compound & space group & system & functional & remark & result \\
\hline
bare Ir(111) & - & C atom (in C3H9Si; bonded to 3 H and Si; one of 3 alike) of reacted SiMe3Cl (split into C3H9Si (on Ir) and Cl (on Ir)), coverage 0.98 per nm² & PBEsol ΔSCF on r²SCAN+rVV10 geometries & not checked against measurements; other products may be lower & core-level C 1s binding-energy shift (relative to C bonded to 3 H and Si in gaseous SiMe3Cl, after adding the adsorbate-free surface's work function) -1.65 eV \\
the reaction Ni(acac)2* → Ni(CH3C(O)CC(CH3)O)(acac)* + H* on Al/Ni-terminated NiAl(110) precovered with 12.2 Al per nm² & - & 1.64 nm² cell, acac: acetylacetonate & optB88-vdW//rev-vdW-DF2 & the same calculation in rev-vdW-DF2 missed its lab check on clean surfaces' barriers; it binds differently on the clean surface & energy of the transition state less that on the clean surface, both relative to the gas -2.11 eV \\
CHCHCH adsorbed on Si-terminated t-MoSi2(112) & - & - & rev-vdW-DF2 & - & net Bader charge on the adsorbate -1.58 e; work function change on adsorption (one adsorbate per 1.24 nm²) -0.17 eV; highest harmonic wavenumber of the adsorbate 3043 cm-1 \\
dissociation of adsorbed cyclo[C(CH2CH3)(SiI)CHCHCHCH] into adsorbed EtCp and SiI on the Si-terminated IrSi(011) surface (lattice parameters b < a < c) & - & - & optB88-vdW//rev-vdW-DF2 & the same calculation in rev-vdW-DF2 missed its lab check & activation barrier from the adsorbed reactant 1.07 eV \\
non-crystalline In-Ga oxide of metal composition In:Ga = 1:5 & - & O atom (bonded to 3 Ga; 3.97 Å from the defect) at an O vacancy (charge +2; the missing O was bonded to 3 Ga; nearest metals Ga at 2.0 Å, Ga at 2.2 Å, Ga at 2.3 Å, Ga at 3.2 Å and Ga at 3.9 Å) & LAK on r²SCAN geometries & such values missed their lab check; a learned potential made the glass & quadrupole coupling C_Q of ¹⁷O 4.64 MHz \\
wurtzite ZnO & P63mc & Si migration by the vacancy mechanism, path: the lowest for long-range travel within one plane, on Zn's site, paired with a vacancy of Zn, charge 0 & r2SCAN & a rival form or path lies close; not checked against measurements & migration barrier at a hydrostatic volume change of -1.5% 2.528 eV; migration barrier at a hydrostatic volume change of +1.5% 2.613 eV; migration barrier at -2% biaxial strain in the (001) plane 2.535 eV; migration barrier at +2% biaxial strain in the (001) plane 2.587 eV; migration barrier at -1% strain under uniaxial stress along [100] in the most favourable orientation 2.560 eV; migration barrier at +1% strain under uniaxial stress along [100] in the most favourable orientation 2.580 eV \\
gas-phase dissociative ionization e⁻ + IrCp(C4H6) → Ir(C4H6)⁺ + Cp + 2 e⁻ & - & ligand: butadiene & PBE0-D3(BJ)//ωB97X-D3(BJ) & not checked against measurements & thermochemical threshold energy at 0 K 11.71 eV \\
complex of one oxygen vacancy and 2 fluorine atoms near the a-SiO2/a-InGaZnO4 interface & - & in the amorphous InGaZnO4, 6.4 Å away from interface 1 & HSE06 & one site in one model; a nearby site is lower; a lower state of another sort isn't counted; a lower structure may be missing; not checked against measurements & binding energy (positive if bound) relative to 2 free F atoms (Fermi level at the VBM of amorphous InGaZnO4) 4.00 eV; binding energy (positive if bound) relative to 2 free F atoms (Fermi level at mid-gap of amorphous InGaZnO4) 6.62 eV; binding energy (positive if bound) relative to 2 free F atoms (Fermi level at the CBM of amorphous InGaZnO4) 9.25 eV \\
clean AlN(10-10) & - & C atom (bonded to O, and to Al of the surface) of intact adsorbed CO, areal coverage of 1.08 per square nanometer & r²SCAN ΔSCF on r²SCAN+rVV10 geometries & not checked against measurements; less sure, as electrons probably drifted into a level that the hole pulls down & core-level C 1s binding-energy shift (relative to C bonded to O in gaseous CO) -3.46 eV; final-state (screening) part of the C 1s shift (relative to C bonded to O in gaseous CO) -4.51 eV \\
clean m-HfO2(-111) & - & one impact of a neutral 25 eV Ne atom, incident along the normal, aimed at a point 0.1 Å from the highest Hf atom, on a line that passes 1.69 Å from O at the top and 0.10 Å from Hf 0.9 Å below the top, slab at 0 K, depths below the host's highest atom, negative above it & r²SCAN molecular dynamics & one trajectory, not a mean & kinetic energy of the slab (at 27.3 fs) 7.92 eV; kinetic energy of the slab (at 32.5 fs) 7.28 eV; kinetic energy of the slab (at 37.7 fs) 6.68 eV; kinetic energy of the slab (at 80.3 fs) 3.45 eV; kinetic energy of the slab (at 122.3 fs) 2.82 eV \\
free-standing (010) slab of monoclinic (P21/c) Hf0.5Zr0.5O2 with 6 cation layers & - & alternating Hf/Zr planes, (2×1) surface cell, no adsorbates & one-shot HSE06 on r²SCAN+rVV10 orbitals and geometries & this method missed its lab check; the k-mesh can miss a band edge & ionisation energy (from the bulk band edge, mean of both faces) 8.90 eV \\
gas-phase reaction GeH3(OMe) → GeH4 + HCHO & - & - & transition-state theory on CCSD(T)//PBE0-D3(BJ) & not checked against measurements; a structure keeps a stray imaginary mode & log10 of the high-pressure rate constant in s⁻¹ (200 °C) -19.0; log10 of the high-pressure rate constant in s⁻¹ (300 °C) -13.4; log10 of the high-pressure rate constant in s⁻¹ (400 °C) -9.5 \\